LDA run on tetragonal SnSrTi2O6 [P4mm, No. 99] (remark: doubtful: it includes the strain energy of another functional's geometry) finished: heat of formation = -3.1 eV atom⁻¹
r2SCAN+D3(BJ) run on InBSb2 [R3m] (remark: doubtful: it includes the strain energy of another functional's geometry) finished: heat of formation = 0.4 eV atom⁻¹
SevenNet-l3i5 (machine-learned potential) run on tetragonal NaLaHf2O6 [I-42m, No. 121] finished: heat of formation = -3.3 eV atom⁻¹
MACE-MPA-0 (machine-learned potential) run on hexagonal AgAu4In [P-6m2, No. 187] finished: heat of formation = -0.1 eV atom⁻¹
r2SCAN+rVV10 run on tetragonal MgLaLuSe4 [I4mm, No. 107] (remark: doubtful: it includes the strain energy of another functional's geometry) finished: heat of formation = -1.7 eV atom⁻¹
BLYP run on tetragonal Ta2NbRu3 [P4/mmm, No. 123] (remark: doubtful: it includes the strain energy of another functional's geometry) finished: heat of formation = -0.3 eV atom⁻¹
SevenNet-l3i5 (machine-learned potential) run on cubic Ba2LaNbO6 [Fm-3m, No. 225] finished: heat of formation = -3.0 eV atom⁻¹
PW91 run on NbTi3O8 [Pmm2] (remark: doubtful: it includes the strain energy of another functional's geometry) finished: heat of formation = -3.0 eV atom⁻¹
PBE+U run on Rb2SrCo2F8 [R-3m] finished: heat of formation = -2.9 eV atom⁻¹
r²SCAN run on orthorhombic KTlAl2H8 [Cmmm, No. 65] (remark: doubtful: it includes the strain energy of another functional's geometry) finished: heat of formation = -0.1 eV atom⁻¹
rev-vdW-DF2 run on Si7C6Ge [R3m] finished: heat of formation = -0.1 eV atom⁻¹
GGA-PBEsol run on orthorhombic VPF [Cmmm, No. 65] (remark: not the ground state) finished: heat of formation = -1.2 eV atom⁻¹
SevenNet-0+D3(BJ) (machine-learned potential) run on cubic Cs2PdF6 [Fm-3m, No. 225] finished: heat of formation = -2.1 eV atom⁻¹
GGA-PBEsol run on orthorhombic CaMgAsI [Pmm2, No. 25] finished: heat of formation = -0.9 eV atom⁻¹
GGA-PBE run on Rb3VSe4 [I-42m] finished: heat of formation = -1.0 eV atom⁻¹
LAK run on orthorhombic LiZr2NiIn [Cmmm, No. 65] finished: heat of formation = -0.2 eV atom⁻¹
PET-OMat-S (machine-learned potential) run on HfRuN2 [P-6m2] finished: heat of formation = -0.2 eV atom⁻¹
GGA-PBEsol run on orthorhombic LiScCr2O4 [Pmmm, No. 47] (remark: doubtful: it includes the strain energy of another functional's geometry) finished: heat of formation = -2.1 eV atom⁻¹
PET-OMAD-S (machine-learned potential) run on Rb5Au3 [P3m1] finished: heat of formation = 0.0 eV atom⁻¹
GGA-PBEsol run on trigonal Cu2InAlO4 [P-3m1, No. 164] finished: heat of formation = -1.5 eV atom⁻¹
GGA-PBEsol run on tetragonal CuPbP2 [I-42d, No. 122] (remark: doubtful: it includes the strain energy of another functional's geometry) finished: heat of formation = 0.2 eV atom⁻¹
GGA-PBE run on WC-type NbN finished: heat of formation = -1.2 eV atom⁻¹; vs observed: NbN (phase not stated): formation enthalpy -59 kcal/mol (298 K)
PET-OMat-S (machine-learned potential) run on orthorhombic Fe2PtNi9 [Cmmm, No. 65] finished: heat of formation = -0.1 eV atom⁻¹
LDA run on rock salt ZnO [Fm-3m, No. 225] finished: heat of formation = -1.6 eV atom⁻¹; vs observed: ZnO (phase not stated): formation enthalpy -84 kcal/mol, or -1.82 eV/atom (fused)